Computed values

compound & system & method & remark & result \\
\hline
hydrogen-passivated silicon (001) surface with 2×1 periodicity & reaction GeH4(g) + H* → GeH3* + H2(g) (exchange with a surface group; the molecule's Ge atom gives one of its own H atoms to the leaving group, and takes the surface's) at a surface Si atom, 2.36 nm² surface cell & transition-state theory on r2SCAN+rVV10 & not checked against measurements & common logarithm of the barrier-crossing frequency per free site, in s⁻¹, from the gas at 1 Torr and 400 °C -9.4; common logarithm of the barrier-crossing frequency per free site, in s⁻¹, from the gas at 1 Torr and 600 °C -6.0; common logarithm of the barrier-crossing frequency per free site, in s⁻¹, from the gas at 1 Torr and 800 °C -3.9; common logarithm of the barrier-crossing frequency per free site, in s⁻¹, from the gas at 1 Torr and 1000 °C -2.3 \\
α-cristobalite SiO2(101) with single silanols (one OH per surface Si) at 4.9 per nm² & reaction O-SiHCl2* + NH3 → O-SiHCl(NH2)* + HCl (co-reactant's ligand exchange; following O-H* + SiHCl3 → O-SiHCl2* + HCl; the grafted Si is bonded to one O of the surface), 1.63 nm² surface cell & transition-state theory on rev-vdW-DF2//r2SCAN+rVV10 & r2SCAN+rVV10 missed its lab check on barriers; the products lie above the transition state & common logarithm of the barrier-crossing frequency per free site, in s⁻¹, from the gas at 1 Torr and 100 °C 2.2; common logarithm of the barrier-crossing frequency per free site, in s⁻¹, from the gas at 1 Torr and 200 °C 1.9; common logarithm of the barrier-crossing frequency per free site, in s⁻¹, from the gas at 1 Torr and 300 °C 1.7; common logarithm of the barrier-crossing frequency per free site, in s⁻¹, from the gas at 1 Torr and 400 °C 1.6; log10 of the rate coefficient in s⁻¹ for crossing the barrier out of the adsorbed state at 100 °C 6.5; log10 of the rate coefficient in s⁻¹ for crossing the barrier out of the adsorbed state at 200 °C 7.7 \\
Si0.5Ge0.5(100)(2×1) with one F per dimer atom & etch step F2(g) → F (on a further Ge) + F (on its neighbour Ge and a further Ge), with the surface's Ge-Ge parted (the first reaction of F2 near the Si-Ge back bond of (*Ge)2SiF2; once the site has reacted with 1 F2), at a site where one Ge atom starts bonded to Si at 2.37, Ge at 2.43, Ge at 2.44, Ge at 2.44 Å, 1.22 nm² cell & transition-state theory on r2SCAN+rVV10 & this method missed its lab check on barriers; another bond may react more easily; one random arrangement of the alloy & log10 of the gas-surface reaction rate per open site in s⁻¹ at 1 Torr and 250 °C, gas phase as the initial state 4.8; log10 of the gas-surface reaction rate per open site in s⁻¹ at 1 Torr and 600 °C, gas phase as the initial state 4.4 \\
Ge(110) surface with all other surface sites capped by H & reaction GeH4(g) → GeH3* + H* (dissociative adsorption) at two bonded surface atoms (bare Ge and bare Ge), 1.36 nm² surface cell & transition-state theory on RPBE//r2SCAN+rVV10 & r2SCAN+rVV10 missed its lab check on barriers & common logarithm of the barrier-crossing frequency per free site, in s⁻¹, from the gas at 1 Torr and 300 °C -6.6; common logarithm of the barrier-crossing frequency per free site, in s⁻¹, from the gas at 1 Torr and 400 °C -5.2; common logarithm of the barrier-crossing frequency per free site, in s⁻¹, from the gas at 1 Torr and 500 °C -4.1 \\